{"formula": "[Hf(C2O4)2(OH)(H2O)2]⁻(aq)", "case": "pentagonal bipyramidal, singlet, ligand bound by 4 carboxyl O; ligand, in any protonation state: oxalate", "xc": "B3LYP-D4/C-PCM with no outer waters", "shortest Hf–O bond distance to the ligand's carboxyl O [Å]": 2.169, "longest Hf–O coordination bond length to a carboxyl donor atom [Å]": 2.191, "Hf–OH bond length [Å]": 1.966, "shortest bond distance between hafnium and an aqua ligand [Å]": 2.268, "longest Hf–water bond distance [Å]": 2.297}